DFT results

low-cristobalite SiO$_2$(101) (single-silanol coverage: 4.9 nm⁻²), loss peak (mostly the O-H stretch of hydrogen-bonded OH bonded to Si; the higher in wavenumber of 2 such) in the infrared difference spectrum (after less before, reacting groups only, field normal to the surface, 20 cm-1 line width) of the step Ge-O-H* + Hf(NMe2)4 → Ge-O-Hf(NMe2)3* + HNMe2 (earlier: GeCl4 binds at O-H and loses Cl as HCl, then H2O replaces the grafted group's Cl with OH, releasing HCl (three times)), 1.6 nm² supercell by r²SCAN+rVV10 (remark: not checked against measurements; the product may have lower forms) -> I$_{IR}$ lost per cell (one line of equal height) 160 km/mol